First-principles data

## tetragonal PbTiO$_3$ (space group P4mm)
PBE+U results
ε$_∞$ (isotropic average): 6.692
n$_{avg}$ (long-wavelength limit, mean over directions): 2.587
linear birefringence (e-ray index minus o-ray index): -0.049
expt.: electronic permittivity = 7 (300 K), refractive index = 2.75 (tetragonal, at 589 nm)

## cubic K$_2$WAgCl$_6$ (space group Fm$\bar{3}$m)
DFT (PBEsol) results
DOS within ~0.2 eV of E$_F$: 1.266 states/eV per atom

## rhombohedral MgAl$_2$ZrO$_6$ (space group R32)
SevenNet-0+D3(BJ) (machine-learned potential) results
V/N: 9.5 Å³ per atom

## tetragonal ScPb$_2$SbO$_6$ (space group P4/mmm), P4/mmm configuration, 33% heteroatomic pairs
DFT (PBEsol) results
relative energy vs. Fm$\bar{3}$m ordering: 67.20 meV atom⁻¹